Relaxed structures from a DFT study of the reaction O-SiHMe(OEt)* + O3 → O-SiMe(OEt)(OOOH)* (oxidant's insertion; following O-H* + SiHMe(OEt)2 → O-SiHMe(OEt)* + EtOH; the grafted Si is bonded to one O of the surface) on α-cristobalite SiO2(101) with 4.9 single silanols per nm²

They can include metastable forms and reference structures, such as a clean host or a free molecule. Learned potentials proposed many of the starting structures, and made any amorphous part.

A slab (C3H24O65Si33), relaxed in r2SCAN+rVV10 with the first 40 atoms held:
125
Lattice="12.8567 0 0 -2.0524 12.6918 0 0 0 25" pbc="T T F"
H 7.08 2.814 6
H 3.353 5.987 6
H -0.375 9.16 6
H 8.755 12.333 6
H 1.73 0.184 6.474
H 10.859 3.357 6.474
H 7.132 6.53 6.474
H 3.405 9.703 6.474
O 5.86 1.102 7.332
O 2.133 4.275 7.332
O 11.262 7.448 7.332
O 7.535 10.621 7.332
Si 6.589 2.542 7.355
Si 2.862 5.715 7.355
Si -0.866 8.888 7.355
Si 8.264 12.061 7.355
Si 2.254 0.295 7.843
O 9.267 0.518 7.774
Si 11.383 3.467 7.843
O 5.539 3.691 7.774
Si 7.656 6.64 7.843
O 1.812 6.864 7.774
Si 3.929 9.813 7.843
O 10.941 10.037 7.774
O 0 2.816 7.898
O 9.129 5.989 7.898
O 5.402 9.162 7.898
O 1.675 12.335 7.898
Si 5.232 0.017 8.345
O 2.383 1.84 8.29
Si 1.505 3.19 8.345
O 11.512 5.013 8.29
Si 10.634 6.363 8.345
O 7.785 8.186 8.29
Si 6.907 9.536 8.345
O 4.058 11.358 8.29
O 7.806 2.577 8.414
O 4.078 5.75 8.414
O 0.351 8.923 8.414
O 9.481 12.096 8.414
Si 10.775 11.238 8.849
Si 9.109 1.72 8.852
O 10.408 2.679 8.863
Si 5.378 4.893 8.856
O 6.681 5.848 8.863
Si 1.65 8.065 8.855
O 2.952 9.021 8.864
O -0.773 12.187 8.866
O 5.224 0.622 9.847
O 1.527 3.844 9.814
O 10.665 7.007 9.822
O 6.952 10.176 9.819
O 10.522 10.667 10.338
O 8.942 1.155 10.356
O 5.197 4.335 10.363
O 1.461 7.5 10.358
O 0.131 2.135 11.232
O 9.201 5.34 11.222
O 5.458 8.528 11.216
Si 6.264 9.934 11.25
Si 4.6 0.41 11.323
Si 0.869 3.578 11.255
Si 9.989 6.755 11.257
O 1.735 11.7 11.352
O -0.183 4.759 11.59
O 8.965 7.957 11.589
O 5.263 11.157 11.561
O 3.616 1.64 11.68
Si 9.422 1.371 11.89
Si 5.669 4.556 11.899
Si 1.921 7.693 11.9
Si 11.036 10.84 11.861
O -0.358 10.181 11.999
O 10.898 0.775 12.148
O 3.403 7.105 12.145
O 7.139 3.943 12.155
O 9.52 2.938 12.271
O 5.789 6.126 12.269
O 2.015 9.25 12.32
O -1.664 12.396 12.269
O 5.791 0.41 12.42
Si 12.457 1.11 12.38
O 2.036 3.644 12.365
Si 8.689 4.314 12.375
O 11.144 6.763 12.39
Si 4.947 7.498 12.366
O 7.411 9.935 12.39
Si 1.147 10.61 12.395
Si -0.398 5.884 12.737
Si 8.73 9.068 12.744
Si 5.073 12.248 12.746
O 8.371 0.587 12.832
Si 3.346 2.792 12.793
O 0.879 6.873 12.831
O 10.001 10.064 12.837
O 4.623 3.789 12.862
O -0.145 1.802 13.834
O 8.926 5.018 13.83
O 5.172 8.218 13.818
O 1.197 11.223 13.874
H 0.775 1.802 14.143
H 5.003 10.516 14.136
O 2.934 2.173 14.226
H 9.837 4.979 14.158
O -0.75 5.158 14.154
H 6.079 8.182 14.155
O 8.379 8.327 14.153
O 4.906 11.476 14.164
H -0.389 4.276 14.297
H 8.704 7.426 14.267
H 3.514 1.523 14.685
H 6.388 1.795 14.729
Si 1.5 11.52 15.442
O 4.328 0.284 15.481
H 3.372 9.926 15.674
C 6.061 1.924 15.762
H 5.341 2.744 15.791
H 0.186 11.704 16.1
C 2.466 10.162 16.232
C 5.456 0.649 16.299
H 1.853 9.259 16.272
H 4.132 12.529 16.273
H 6.927 2.207 16.362
H 5.111 0.788 17.329
H 2.749 10.413 17.257

A slab (C3H24O65Si33), relaxed in r2SCAN+rVV10 with the first 40 atoms held:
125
Lattice="12.8567 0 0 -2.0524 12.6918 0 0 0 25" pbc="T T F"
H 7.08 2.814 6
H 3.353 5.987 6
H -0.375 9.16 6
H 8.755 12.333 6
H 1.73 0.184 6.474
H 10.859 3.357 6.474
H 7.132 6.53 6.474
H 3.405 9.703 6.474
O 5.86 1.102 7.332
O 2.133 4.275 7.332
O 11.262 7.448 7.332
O 7.535 10.621 7.332
Si 6.589 2.542 7.355
Si 2.862 5.715 7.355
Si -0.866 8.888 7.355
Si 8.264 12.061 7.355
Si 2.254 0.295 7.843
O 9.267 0.518 7.774
Si 11.383 3.467 7.843
O 5.539 3.691 7.774
Si 7.656 6.64 7.843
O 1.812 6.864 7.774
Si 3.929 9.813 7.843
O 10.941 10.037 7.774
O 0 2.816 7.898
O 9.129 5.989 7.898
O 5.402 9.162 7.898
O 1.675 12.335 7.898
Si 5.232 0.017 8.345
O 2.383 1.84 8.29
Si 1.505 3.19 8.345
O 11.512 5.013 8.29
Si 10.634 6.363 8.345
O 7.785 8.186 8.29
Si 6.907 9.536 8.345
O 4.058 11.358 8.29
O 7.806 2.577 8.414
O 4.078 5.75 8.414
O 0.351 8.923 8.414
O 9.481 12.096 8.414
Si 9.107 1.722 8.848
O 10.408 2.678 8.863
Si 5.377 4.89 8.855
O 6.679 5.846 8.864
Si 1.65 8.067 8.857
O 2.955 9.019 8.864
Si 10.776 11.238 8.851
O -0.774 12.189 8.865
O 5.278 0.642 9.829
O 1.534 3.83 9.824
O 10.663 7.008 9.822
O 6.908 10.156 9.834
O 8.931 1.155 10.348
O 5.184 4.3 10.348
O 10.535 10.677 10.345
O 1.457 7.522 10.367
O 0.089 2.153 11.231
O 9.161 5.367 11.213
O 1.749 11.67 11.229
Si 4.598 0.388 11.265
Si 0.869 3.573 11.265
Si 9.974 6.767 11.254
O 5.464 8.537 11.33
Si 6.26 9.947 11.296
O 3.572 1.6 11.566
O -0.153 4.777 11.603
O 8.973 7.985 11.589
O 5.271 11.182 11.618
Si 9.407 1.397 11.876
Si 5.647 4.511 11.888
Si 1.911 7.719 11.912
Si 11.047 10.863 11.869
O -0.339 10.231 12.021
O 10.868 0.771 12.144
O 7.127 3.917 12.139
O 9.534 2.967 12.233
O 5.744 6.078 12.249
O 3.378 7.102 12.164
O 2.015 9.276 12.339
O -1.675 12.425 12.272
O 5.737 0.409 12.415
Si 12.42 1.123 12.375
O 2.027 3.579 12.396
Si 8.669 4.324 12.357
O 11.126 6.75 12.391
Si 4.927 7.462 12.424
O 7.442 9.974 12.399
Si 1.179 10.658 12.366
Si 3.345 2.699 12.734
Si -0.402 5.899 12.745
O 8.335 0.658 12.827
O 4.608 3.705 12.838
O 0.853 6.914 12.84
Si 8.747 9.091 12.753
O 10.025 10.079 12.848
Si 5.052 12.303 12.764
O -0.204 1.82 13.833
O 8.895 5.015 13.819
O 1.282 11.443 13.783
O 5.109 8.047 13.926
H 3.198 0.959 14.121
O 3.028 1.913 14.129
H 0.702 1.78 14.17
H 9.802 4.981 14.153
O -0.738 5.168 14.163
H 6.009 8.248 14.211
O 8.41 8.349 14.162
O 4.915 11.582 14.193
H -0.412 4.268 14.278
H 8.691 7.432 14.257
H 1.826 11.085 14.521
H 2.622 8.27 14.775
H 5.225 1.137 15.45
H 1.071 8.878 15.398
C 2.059 8.506 15.677
Si 4.32 11.664 15.708
O 2.94 10.758 15.783
H 6.874 1.347 16.03
C 5.98 0.726 16.124
H 1.923 7.584 16.246
C 2.81 9.515 16.507
H 5.303 11.039 16.621
H 3.808 9.142 16.755
H 5.606 0.821 17.144
H 2.284 9.732 17.44

A slab (C3H24O65Si33), relaxed in r2SCAN+rVV10 with the first 40 atoms held:
125
Lattice="12.8567 0 0 -2.0524 12.6918 0 0 0 25" pbc="T T F"
H 7.08 2.814 6
H 3.353 5.987 6
H -0.375 9.16 6
H 8.755 12.333 6
H 1.73 0.184 6.474
H 10.859 3.357 6.474
H 7.132 6.53 6.474
H 3.405 9.703 6.474
O 5.86 1.102 7.332
O 2.133 4.275 7.332
O 11.262 7.448 7.332
O 7.535 10.621 7.332
Si 6.589 2.542 7.355
Si 2.862 5.715 7.355
Si -0.866 8.888 7.355
Si 8.264 12.061 7.355
Si 2.254 0.295 7.843
O 9.267 0.518 7.774
Si 11.383 3.467 7.843
O 5.539 3.691 7.774
Si 7.656 6.64 7.843
O 1.812 6.864 7.774
Si 3.929 9.813 7.843
O 10.941 10.037 7.774
O 0 2.816 7.898
O 9.129 5.989 7.898
O 5.402 9.162 7.898
O 1.675 12.335 7.898
Si 5.232 0.017 8.345
O 2.383 1.84 8.29
Si 1.505 3.19 8.345
O 11.512 5.013 8.29
Si 10.634 6.363 8.345
O 7.785 8.186 8.29
Si 6.907 9.536 8.345
O 4.058 11.358 8.29
O 7.806 2.577 8.414
O 4.078 5.75 8.414
O 0.351 8.923 8.414
O 9.481 12.096 8.414
Si 10.775 11.238 8.85
Si 9.107 1.721 8.85
O 10.408 2.678 8.863
Si 5.376 4.888 8.852
O 6.678 5.846 8.865
Si 1.652 8.068 8.859
O 2.955 9.02 8.863
O -0.774 12.188 8.866
O 5.275 0.644 9.829
O 1.529 3.829 9.825
O 10.665 7.004 9.824
O 6.911 10.169 9.828
O 5.178 4.283 10.337
O 10.522 10.673 10.341
O 8.93 1.158 10.353
O 1.478 7.536 10.379
O 0.079 2.156 11.237
O 9.173 5.353 11.214
O 1.733 11.672 11.207
Si 4.588 0.388 11.262
Si 0.864 3.574 11.267
Si 9.979 6.758 11.256
O 5.458 8.535 11.285
Si 6.251 9.949 11.281
O 3.569 1.603 11.571
O -0.151 4.784 11.604
O 8.968 7.971 11.587
O 5.256 11.172 11.615
Si 9.396 1.386 11.887
Si 5.643 4.502 11.873
Si 1.916 7.738 11.929
Si 11.032 10.86 11.864
O -0.354 10.225 12.008
O 7.124 3.913 12.128
O 10.86 0.768 12.156
O 5.743 6.074 12.205
O 3.387 7.14 12.212
O 9.521 2.955 12.256
O -1.688 12.42 12.265
O 5.723 0.395 12.416
Si 12.415 1.121 12.38
O 2.023 3.584 12.395
Si 8.664 4.317 12.358
O 11.128 6.752 12.395
Si 4.953 7.466 12.401
O 2.001 9.295 12.368
O 7.429 9.963 12.389
Si 1.156 10.677 12.355
Si 3.34 2.703 12.738
Si -0.396 5.904 12.749
Si 8.735 9.084 12.743
O 8.324 0.633 12.829
O 4.604 3.711 12.831
O 0.857 6.923 12.846
O 10.012 10.071 12.845
Si 5.034 12.286 12.771
O -0.197 1.811 13.839
O 8.878 5.026 13.816
O 1.247 11.481 13.76
O 5.237 8.054 13.889
O 3.008 1.935 14.135
H 6.168 8.185 14.12
O 8.378 8.338 14.149
H 3.248 0.998 14.174
H 0.714 1.773 14.164
H 9.776 4.972 14.17
O -0.721 5.174 14.17
O 4.89 11.556 14.191
H -0.399 4.272 14.281
H 8.685 7.429 14.254
H 1.789 11.095 14.49
H 3.047 8.576 14.804
H 0.609 9.107 15.127
O 2.865 10.476 15.612
C 2.684 9.044 15.719
Si 4.302 11.292 15.687
H 1.079 7.665 16.022
C 1.224 8.744 15.953
H 5.754 9.386 16.22
H 3.94 12.602 16.269
H 3.296 8.677 16.547
C 5.555 10.361 16.668
H 6.494 10.916 16.689
H 0.872 9.207 16.875
H 5.229 10.206 17.698

A slab (C3H24O65Si33), relaxed in r2SCAN+rVV10 with the first 40 atoms held:
125
Lattice="12.8567 0 0 -2.0524 12.6918 0 0 0 25" pbc="T T F"
H 7.08 2.814 6
H 3.353 5.987 6
H -0.375 9.16 6
H 8.755 12.333 6
H 1.73 0.184 6.474
H 10.859 3.357 6.474
H 7.132 6.53 6.474
H 3.405 9.703 6.474
O 5.86 1.102 7.332
O 2.133 4.275 7.332
O 11.262 7.448 7.332
O 7.535 10.621 7.332
Si 6.589 2.542 7.355
Si 2.862 5.715 7.355
Si -0.866 8.888 7.355
Si 8.264 12.061 7.355
Si 2.254 0.294 7.843
O 9.266 0.518 7.774
Si 11.383 3.467 7.843
O 5.539 3.691 7.774
Si 7.656 6.64 7.843
O 1.812 6.864 7.774
Si 3.929 9.813 7.843
O 10.942 10.037 7.774
O 0 2.816 7.898
O 9.129 5.989 7.898
O 5.402 9.162 7.898
O 1.675 12.335 7.898
Si 5.232 0.017 8.345
O 2.383 1.84 8.29
Si 1.505 3.19 8.345
O 11.512 5.013 8.29
Si 10.634 6.363 8.345
O 7.785 8.186 8.29
Si 6.907 9.536 8.345
O 4.058 11.358 8.29
O 7.806 2.577 8.414
O 4.078 5.75 8.414
O 0.351 8.923 8.414
O 9.48 12.096 8.414
Si 10.775 11.237 8.849
Si 9.109 1.72 8.854
O 10.408 2.678 8.864
Si 5.378 4.892 8.856
O 6.681 5.847 8.863
Si 1.65 8.065 8.853
O 2.952 9.02 8.864
O -0.774 12.188 8.866
O 5.231 0.634 9.841
O 1.523 3.845 9.814
O 10.665 7.006 9.823
O 6.943 10.178 9.821
O 10.532 10.66 10.337
O 8.947 1.151 10.357
O 5.193 4.333 10.363
O 1.457 7.495 10.354
O 0.13 2.139 11.241
O 9.21 5.334 11.226
O 5.481 8.51 11.223
Si 4.604 0.408 11.313
Si 0.871 3.58 11.258
Si 9.993 6.751 11.26
Si 6.271 9.926 11.258
O 1.744 11.693 11.315
O -0.177 4.763 11.601
O 8.969 7.951 11.596
O 5.257 11.134 11.588
O 3.61 1.627 11.679
Si 9.426 1.363 11.892
Si 5.672 4.543 11.899
Si 1.931 7.689 11.891
Si 11.049 10.837 11.858
O -0.342 10.183 12.004
O 7.144 3.93 12.141
O 3.41 7.091 12.123
O 10.902 0.768 12.155
O 9.526 2.93 12.273
O 5.793 6.11 12.28
O 2.035 9.248 12.3
O -1.655 12.394 12.259
O 5.791 0.403 12.412
Si 12.461 1.105 12.384
O 2.043 3.643 12.362
Si 8.692 4.305 12.373
O 11.15 6.765 12.392
Si 4.951 7.484 12.367
O 7.428 9.937 12.389
Si 1.17 10.61 12.372
Si -0.39 5.893 12.743
Si 8.742 9.068 12.748
O 8.372 0.579 12.831
Si 3.347 2.782 12.791
O 0.888 6.88 12.83
O 10.018 10.059 12.837
Si 5.072 12.243 12.758
O 4.631 3.767 12.861
O -0.13 1.777 13.844
O 8.917 5.006 13.832
O 5.146 8.201 13.822
O 1.255 11.242 13.844
H 0.8 1.811 14.123
O 2.92 2.165 14.221
H 9.822 4.96 14.17
O -0.741 5.183 14.167
H 6.048 8.196 14.17
O 8.4 8.336 14.162
H 4.86 10.549 14.198
O 4.906 11.512 14.195
H -0.339 4.325 14.345
H 8.715 7.432 14.276
H 3.49 1.512 14.69
H 6.364 1.806 14.735
Si 1.628 11.464 15.409
O 4.3 0.299 15.516
C 6.029 1.955 15.763
H 5.305 2.772 15.772
H 2.668 10.502 15.845
H -0.654 12.075 16.057
C 5.429 0.688 16.324
H -0.377 10.347 16.289
H 4.107 12.569 16.314
H 6.889 2.254 16.363
C 0.076 11.336 16.397
H 5.082 0.844 17.35
H 0.262 11.508 17.458

A slab (C3H24O68Si33), relaxed in r2SCAN+rVV10 with the first 40 atoms held:
128
Lattice="12.8567 0 0 -2.0524 12.6918 0 0 0 25" pbc="T T F"
H 7.08 2.814 6
H 3.353 5.987 6
H -0.375 9.16 6
H 8.755 12.333 6
H 1.73 0.184 6.474
H 10.859 3.357 6.474
H 7.132 6.53 6.474
H 3.405 9.703 6.474
O 5.86 1.102 7.332
O 2.133 4.275 7.332
O 11.262 7.448 7.332
O 7.535 10.621 7.332
Si 6.589 2.542 7.355
Si 2.862 5.715 7.355
Si -0.866 8.888 7.355
Si 8.264 12.061 7.355
Si 2.254 0.294 7.843
O 9.266 0.518 7.774
Si 11.383 3.467 7.843
O 5.539 3.691 7.774
Si 7.656 6.64 7.843
O 1.812 6.864 7.774
Si 3.929 9.813 7.843
O 10.942 10.037 7.774
O 0 2.816 7.898
O 9.129 5.989 7.898
O 5.402 9.162 7.898
O 1.675 12.335 7.898
Si 5.232 0.017 8.345
O 2.383 1.84 8.29
Si 1.505 3.19 8.345
O 11.512 5.013 8.29
Si 10.634 6.363 8.345
O 7.785 8.186 8.29
Si 6.907 9.536 8.345
O 4.058 11.358 8.29
O 7.806 2.577 8.414
O 4.078 5.75 8.414
O 0.351 8.923 8.414
O 9.48 12.096 8.414
Si 1.647 8.065 8.841
Si 10.778 11.238 8.846
Si 9.108 1.718 8.853
O 10.407 2.677 8.864
Si 5.377 4.892 8.858
O 6.681 5.845 8.865
O 2.954 9.016 8.867
O -0.774 12.191 8.864
O 5.251 0.645 9.838
O 1.495 3.857 9.813
O 10.66 7.011 9.82
O 6.974 10.157 9.831
O 8.94 1.134 10.348
O 1.428 7.462 10.324
O 10.569 10.643 10.33
O 5.182 4.34 10.367
Si 4.66 0.386 11.32
O 0.193 2.139 11.294
Si 0.916 3.584 11.291
O 9.294 5.312 11.268
Si 10.042 6.747 11.281
O 5.583 8.465 11.262
Si 6.357 9.89 11.291
O 1.814 11.667 11.29
O 5.323 11.08 11.625
O 3.65 1.575 11.731
O -0.135 4.74 11.713
O 9.004 7.925 11.654
Si 1.987 7.664 11.823
Si -1.731 10.83 11.836
Si 9.471 1.321 11.869
Si 5.711 4.505 11.892
O 7.193 3.892 12.047
O 3.452 7.006 11.978
O -0.267 10.161 11.978
O 10.949 0.702 12.063
O 2.136 9.222 12.204
O -1.572 12.387 12.221
O 9.579 2.885 12.258
O 2.145 3.661 12.327
O 5.819 6.06 12.334
Si 4.968 7.431 12.336
Si 1.255 10.568 12.333
O 5.857 0.371 12.408
Si 12.49 1.066 12.378
Si 8.731 4.251 12.36
O 11.239 6.795 12.366
O 7.51 9.902 12.421
O 8.439 0.538 12.832
Si 3.396 2.76 12.81
Si -0.319 5.932 12.783
O 0.978 6.906 12.839
Si 8.848 9.066 12.8
O 10.108 10.076 12.834
Si 5.133 12.209 12.772
O 4.713 3.705 12.881
O 5.079 8.202 13.774
O 1.402 11.16 13.817
O -0.218 1.654 13.879
O 8.858 4.9 13.851
H 0.657 1.96 14.154
O 2.911 2.207 14.246
H 9.736 4.859 14.247
H 5.094 10.538 14.225
O 4.941 11.49 14.215
O -0.576 5.275 14.25
H 8.315 7.553 14.342
O 8.755 8.405 14.274
H 4.542 7.867 14.498
H 3.366 1.513 14.766
H 5.935 1.525 14.774
H -0.52 5.872 15.001
O 2.508 8.295 15.089
H -1.174 12.359 15.135
H -1.204 10.607 15.333
Si 1.092 11.447 15.384
O 0.426 7.94 15.498
O 1.63 7.589 15.661
C -0.722 11.525 15.678
O 3.829 0.198 15.791
C 5.806 1.59 15.855
H 5.223 2.484 16.081
H 1.771 10.397 16.199
H 3.688 12.16 16.172
H 6.794 1.698 16.306
C 5.136 0.349 16.393
H -0.944 11.652 16.739
H 4.991 0.42 17.475

A slab (C3H24O68Si33), relaxed in r2SCAN+rVV10 with the first 40 atoms held:
128
Lattice="12.8567 0 0 -2.0524 12.6918 0 0 0 25" pbc="T T F"
H 7.08 2.814 6
H 3.353 5.987 6
H -0.375 9.16 6
H 8.755 12.333 6
H 1.73 0.184 6.474
H 10.859 3.357 6.474
H 7.132 6.53 6.474
H 3.405 9.703 6.474
O 5.86 1.102 7.332
O 2.133 4.275 7.332
O 11.262 7.448 7.332
O 7.535 10.621 7.332
Si 6.589 2.542 7.355
Si 2.862 5.715 7.355
Si -0.866 8.888 7.355
Si 8.264 12.061 7.355
Si 2.254 0.294 7.843
O 9.266 0.518 7.774
Si 11.383 3.467 7.843
O 5.539 3.691 7.774
Si 7.656 6.64 7.843
O 1.812 6.864 7.774
Si 3.929 9.813 7.843
O 10.942 10.037 7.774
O 0 2.816 7.898
O 9.129 5.989 7.898
O 5.402 9.162 7.898
O 1.675 12.335 7.898
Si 5.232 0.017 8.345
O 2.383 1.84 8.29
Si 1.505 3.19 8.345
O 11.512 5.013 8.29
Si 10.634 6.363 8.345
O 7.785 8.186 8.29
Si 6.907 9.536 8.345
O 4.058 11.358 8.29
O 7.806 2.577 8.414
O 4.078 5.75 8.414
O 0.351 8.923 8.414
O 9.48 12.096 8.414
Si 1.646 8.063 8.846
Si 10.778 11.24 8.848
Si 9.109 1.72 8.854
O 10.408 2.678 8.863
Si 5.376 4.892 8.858
O 6.68 5.845 8.865
O 2.953 9.015 8.867
O -0.773 12.191 8.864
O 5.239 0.639 9.841
O 1.537 3.864 9.802
O 10.66 7.002 9.826
O 6.956 10.144 9.837
O 1.408 7.463 10.326
O 10.561 10.673 10.342
O 8.95 1.153 10.359
O 5.177 4.341 10.369
O 0.155 2.132 11.195
Si 0.889 3.574 11.24
O 9.214 5.337 11.243
Si 4.637 0.378 11.319
Si 10.006 6.75 11.275
O 5.514 8.489 11.286
Si 6.322 9.897 11.296
O 1.805 11.65 11.295
O -0.171 4.737 11.601
O 9.001 7.957 11.634
O 5.311 11.112 11.615
O 3.616 1.567 11.716
Si 1.927 7.641 11.844
Si 9.443 1.366 11.889
Si 5.665 4.517 11.905
Si 11.091 10.863 11.858
O 3.399 6.998 12.001
O -0.305 10.198 12.015
O 10.926 0.776 12.132
O 7.143 3.907 12.105
O 2.064 9.197 12.241
O 9.536 2.932 12.275
O 2.069 3.628 12.335
O 5.766 6.074 12.342
O -1.611 12.422 12.257
O 5.829 0.383 12.412
Si 12.483 1.122 12.355
Si 8.681 4.297 12.372
O 11.176 6.741 12.394
Si 4.91 7.443 12.356
O 7.472 9.899 12.428
Si 1.228 10.571 12.355
Si -0.375 5.862 12.747
O 8.405 0.574 12.837
Si 3.346 2.747 12.797
O 0.91 6.848 12.826
Si 8.819 9.076 12.799
O 10.058 10.113 12.842
Si 5.112 12.229 12.772
O 4.644 3.715 12.872
O -0.118 1.837 13.801
O 8.835 4.985 13.842
O 5.019 8.208 13.795
O 1.401 11.193 13.823
H 0.814 1.902 14.074
O 2.856 2.176 14.227
O -0.673 5.148 14.18
H 9.732 5.051 14.192
H 5.033 10.546 14.22
O 4.935 11.506 14.213
H -0.415 4.222 14.265
H 8.393 7.489 14.305
O 8.726 8.391 14.259
H 4.589 7.796 14.549
H 5.925 1.574 14.748
H 3.336 1.508 14.767
O 2.402 8.108 15.139
H -1.152 12.423 15.172
O 0.269 8.331 15.305
H -1.216 10.671 15.352
Si 1.103 11.475 15.395
O 1.309 7.708 15.641
C -0.71 11.574 15.7
O 3.832 0.239 15.784
C 5.795 1.649 15.829
H 5.201 2.539 16.044
H 1.795 10.442 16.209
H 3.698 12.221 16.166
H 6.78 1.776 16.28
C 5.139 0.407 16.381
H -0.922 11.696 16.764
H 4.997 0.487 17.462

A slab (C3H24O68Si33), relaxed in r2SCAN+rVV10 with the first 40 atoms held:
128
Lattice="12.8567 0 0 -2.0524 12.6918 0 0 0 25" pbc="T T F"
H 7.08 2.814 6
H 3.353 5.987 6
H -0.375 9.16 6
H 8.755 12.333 6
H 1.73 0.184 6.474
H 10.859 3.357 6.474
H 7.132 6.53 6.474
H 3.405 9.703 6.474
O 5.86 1.102 7.332
O 2.133 4.275 7.332
O 11.262 7.448 7.332
O 7.535 10.621 7.332
Si 6.589 2.542 7.355
Si 2.862 5.715 7.355
Si -0.866 8.888 7.355
Si 8.264 12.061 7.355
Si 2.254 0.294 7.843
O 9.266 0.518 7.774
Si 11.383 3.467 7.843
O 5.539 3.691 7.774
Si 7.656 6.64 7.843
O 1.812 6.864 7.774
Si 3.929 9.813 7.843
O 10.942 10.037 7.774
O 0 2.816 7.898
O 9.129 5.989 7.898
O 5.402 9.162 7.898
O 1.675 12.335 7.898
Si 5.232 0.017 8.345
O 2.383 1.84 8.29
Si 1.505 3.19 8.345
O 11.512 5.013 8.29
Si 10.634 6.363 8.345
O 7.785 8.186 8.29
Si 6.907 9.536 8.345
O 4.058 11.358 8.29
O 7.806 2.577 8.414
O 4.078 5.75 8.414
O 0.351 8.923 8.414
O 9.48 12.096 8.414
Si 9.106 1.719 8.848
Si 10.777 11.239 8.844
O 10.407 2.675 8.864
Si 5.379 4.894 8.851
O 6.681 5.849 8.864
Si 1.648 8.064 8.854
O 2.953 9.018 8.865
O -0.773 12.19 8.866
O 5.245 0.626 9.846
O 1.553 3.826 9.824
O 10.65 7.003 9.828
O 6.947 10.166 9.827
O 8.92 1.128 10.339
O 10.544 10.663 10.33
O 5.2 4.325 10.352
O 1.436 7.494 10.351
O 0.129 2.125 11.222
Si 4.639 0.369 11.322
Si 0.905 3.545 11.268
O 9.252 5.339 11.286
Si 10.027 6.759 11.294
O 5.493 8.512 11.261
Si 6.306 9.911 11.28
O 1.82 11.636 11.315
O -0.127 4.735 11.615
O 5.289 11.121 11.615
O 3.62 1.566 11.699
O 9.012 7.956 11.665
Si 9.458 1.341 11.85
Si 11.101 10.839 11.835
Si 5.719 4.527 11.873
Si 1.959 7.649 11.876
O 10.923 0.696 12.046
O 3.438 7.024 12.021
O -0.298 10.161 11.955
O 7.183 3.883 12.082
O 9.587 2.904 12.217
O -1.587 12.396 12.24
Si 12.464 1.069 12.338
O 5.832 6.085 12.279
O 2.073 9.201 12.318
O 5.827 0.384 12.425
O 2.066 3.545 12.392
Si 8.723 4.262 12.377
O 11.22 6.763 12.387
Si 4.962 7.441 12.36
O 7.466 9.918 12.401
Si 1.211 10.569 12.37
O 8.422 0.583 12.835
Si 3.413 2.745 12.79
O 4.681 3.747 12.837
Si -0.345 5.865 12.755
O 0.946 6.837 12.843
Si 8.807 9.101 12.799
O 10.074 10.103 12.835
Si 5.122 12.247 12.76
O -0.219 1.746 13.812
O 1.281 11.222 13.834
O 8.856 4.851 13.883
O 5.18 8.038 13.856
H 4.918 8.947 14.04
H 9.747 5.028 14.208
O -0.697 5.146 14.172
O 4.99 11.467 14.185
H 0.562 1.485 14.313
O 3.182 2.122 14.274
H -0.369 4.249 14.3
O 8.684 8.485 14.289
H -0.604 8.723 14.365
H 7.903 7.955 14.478
H 3.855 2.352 14.924
H 5.442 11.868 14.932
H 11.131 9.689 15.33
H -0.554 12.135 15.288
C -0.837 9.052 15.384
Si 0.67 11.289 15.354
O 6.4 1.662 15.465
H 10.92 7.294 15.896
O 0.268 9.811 15.9
O 5.548 2.391 16.057
O 7.226 1.047 16.194
H 4.098 0.361 16.343
H -0.216 7.21 16.305
C -1.088 7.864 16.277
H 2.927 11.512 16.272
C 1.96 11.975 16.483
H -1.314 8.192 17.293
H 1.705 11.788 17.527
